DFT results

r²SCAN gives AcCdSi in Imma, No. 74 a ħω_p of 3.74 eV, a root-mean-square Fermi velocity of 5.25 ×10⁵ m/s, a bulk resistivity × electron mean free path of 19.7 ×10⁻¹⁶ Ω m², a lowest plasma frequency ω_p of 2.79 eV, a max. plasma freq. of 4.81 eV and a resistivity–mean free path product along the best axis of 11.9 ×10⁻¹⁶ Ω m².